Crystal, Space group, Case, Method, Remark, Result
rhombohedral TaCr3S8, "R-3m, rhombohedral", -, BEEF-vdW, -, DOS within ~0.4 eV of EF 0.512 states/eV per atom; DOS spin polarization near EF 80.20 %; highest spin moment of any atom 2.566 μ_B
trigonal tantalum disilicide, "P3_212, trigonal", "Sn substituting for Ta (Sn_Ta), 1 in 9", optPBE-vdW, -, DOS within ~0.4 eV of EF 0.322 states/eV per atom
MoRuCoAl9, R3, "Au substituting for Co, 1 in 4", r²SCAN+rVV10, -, DOS within ~0.4 eV of EF 0.242 states/eV per atom; DOS spin polarization near EF -19.41 %; total spin magnetic moment of the cell 3.88 μ_B; highest spin moment of any atom 1.289 μ_B
orthorhombic AgCu3Al12, "Fmmm, orthorhombic", "Pd substituting for Cu (Pd_Cu) (next to 4 Ag and 8 Al), 1 in 6", r²SCAN+rVV10, -, DOS within ~0.4 eV of EF 0.283 states/eV per atom
perovskite lanthanum titanium trioxide, "Pnma, orthorhombic", -, r²SCAN+rVV10, doubtful, DOS within ~0.4 eV of EF 0.481 states/eV per atom
trigonal LuRhSn, "P31m, trigonal", "neutral Lu-on-Rh antisite (Lu_Rh) (next to 6 Lu and 3 Sn), 27-atom cell", r²SCAN+SOC, -, DOS within ~0.4 eV of EF 0.459 states/eV per atom
rhombohedral ScHf2Fe9, "R-3m, rhombohedral", "neutral Fe vacancy (V_Fe) (site 1 of 3), 36-atom cell", r²SCAN+rVV10, -, DOS within ~0.4 eV of EF 0.598 states/eV per atom; DOS spin polarization near EF -35.25 %; total spin magnetic moment of the cell 52.86 μ_B; highest spin moment of any atom 2.753 μ_B
orthorhombic MgIrP, "Pnma, orthorhombic", "Al substituting for Mg (Al_Mg), 1 in 8", DFT (r2SCAN), -, DOS within ~0.4 eV of EF 0.304 states/eV per atom
rhombohedral Ca2Pd3Ag, "R-3m, rhombohedral", -, vdW-DF2, -, DOS within ~0.4 eV of EF 0.400 states/eV per atom
orthorhombic Cd3SnS2Te2, "Pmm2, orthorhombic", -, OFR2, -, DOS within ~0.4 eV of EF 0.159 states/eV per atom
orthorhombic MgVGaO4, "Imma, orthorhombic", -, r²SCAN+D3(BJ), "doubtful: the run may have ended in a false, metastable or unconverged electronic or spin state", DOS within ~0.4 eV of EF 0.266 states/eV per atom
NiAs-type CoSb, P63/mmc, "Sn substituting for Sb, 1 in 16", DFT (PBEsol), -, DOS within ~0.4 eV of EF 0.723 states/eV per atom
hexagonal Ni2AgIn, "P-6m2, hexagonal", -, MS1, -, DOS within ~0.4 eV of EF 0.954 states/eV per atom
orthorhombic La2CuGa4Al3, "C222, orthorhombic", "Si substituting for Ga (Si_Ga) (site 2 of 3), 1 in 12", DFT (r2SCAN), -, DOS within ~0.4 eV of EF 0.291 states/eV per atom
VW2TaS8, P3m1, -, DFT (PBEsol), -, DOS within ~0.4 eV of EF 0.289 states/eV per atom; DOS spin polarization near EF -14.68 %; highest spin moment of any atom 1.038 μ_B
tetragonal Ba3Nb2O7, "I4/mmm, tetragonal", "Fe substituting for Nb (Fe_Nb), 1 in 4", hybrid DFT (HSE06), -, DOS within ~0.4 eV of EF 0.084 states/eV per atom; DOS spin polarization near EF -9.53 %; total spin magnetic moment of the cell 3.995 μ_B; highest spin moment of any atom 3.620 μ_B
triclinic Ba2Pt2Ga3Pb, "P1, triclinic", -, DFT (PBEsol), -, DOS within ~0.4 eV of EF 0.525 states/eV per atom
tetragonal CoPdZn6, "P4/mmm, tetragonal", "neutral Co vacancy (V_Co), 32-atom cell", TASK, -, DOS within ~0.4 eV of EF 0.388 states/eV per atom
orthorhombic YNi2Zn, "Pmma, orthorhombic", -, hybrid DFT (HSE06), -, DOS within ~0.4 eV of EF 0.473 states/eV per atom
trigonal TaNb2WCo12, "P3m1, trigonal", -, hybrid DFT (HSE06), -, DOS within ~0.4 eV of EF 0.436 states/eV per atom
tetragonal TiAu3Zn2, "P4/mmm, tetragonal", -, DFT (LDA), -, DOS within ~0.4 eV of EF 0.595 states/eV per atom; DOS spin polarization near EF 1.40 %; highest spin moment of any atom 0.428 μ_B
rhombohedral InSnSb2, "R-3m, rhombohedral", "Ga substituting for In (Ga_In), 1 in 7", hybrid DFT (HSE06), -, DOS within ~0.4 eV of EF 0.446 states/eV per atom
tetragonal Mg6GaSn, "P4/mmm, tetragonal", "neutral Mg vacancy (V_Mg) (next to 4 Ga and 8 Mg), 32-atom cell", r²SCAN+D3(BJ), -, DOS within ~0.4 eV of EF 0.359 states/eV per atom
tetragonal Zr7TiN8, "P4/mmm, tetragonal", "neutral B interstitial (B_i), 32-atom cell", hybrid DFT (HSE06), -, DOS within ~0.4 eV of EF 0.251 states/eV per atom
monoclinic Ca2HfZrSb4, "P2/m, monoclinic", "Se substituting for Sb (Se_Sb) (next to 3 Ca, 1 Hf and 2 Zr), 1 in 16", hybrid DFT (HSE06), -, DOS within ~0.4 eV of EF 0.190 states/eV per atom
tetragonal Y2Ni4Ge3Si, "P-4m2, tetragonal", "neutral Ni vacancy (V_Ni) (site 1 of 3), 30-atom cell", HSE12s, -, DOS within ~0.4 eV of EF 0.386 states/eV per atom
trigonal Ag2Al3, "P-3m1, trigonal", -, HSE03+SOC, -, DOS within ~0.4 eV of EF 0.277 states/eV per atom
cubic Ca3Ru4Ga4, "I-43m, cubic", -, optB88-vdW, -, DOS within ~0.4 eV of EF 0.597 states/eV per atom
trigonal SrPt2O6, "P-31m, trigonal", "neutral Pt vacancy (V_Pt), 27-atom cell", DFT (r2SCAN), -, DOS within ~0.4 eV of EF 0.817 states/eV per atom
GaAl2B2P3N2, Imm2, -, DFT (r2SCAN), -, DOS within ~0.4 eV of EF 0.075 states/eV per atom
cubic NiPd7Cu4Sn4, "P-43m, cubic", -, DFT (r2SCAN), -, DOS within ~0.4 eV of EF 0.415 states/eV per atom
monoclinic Pt4AuZn10, "C2/m, monoclinic", "neutral Zn self-interstitial (Zn_i), 45-atom cell", vdW-DF-cx, -, DOS within ~0.4 eV of EF 0.324 states/eV per atom